Simulation summary

Compound & Symmetry & Theory & Remark & Second-harmonic coefficient (d14) [pm/V] \\
\hline
B2Ca2GeO7 & P-421m, No. 113 & r²SCAN & signs depend on the cell's orientation & 0.03 \\